{"formula": "TiV2O7", "sg": "No. 205", "xc": "r2SCAN+U", "volume [Å³ per atom]": 16}
{"formula": "Pd4Cu5Al", "sg": "No. 123", "xc": "DFT (r2SCAN)", "volume [Å³ per atom]": 13}
{"formula": "Cd2Zn2Te3Se", "sg": "No. 5", "xc": "HSE06+D3", "volume [Å³ per atom]": 29}
{"formula": "ThCr2Si2-type SrCo2Si2", "sg": "No. 139", "xc": "DFT (r2SCAN)", "volume [Å³ per atom]": 17}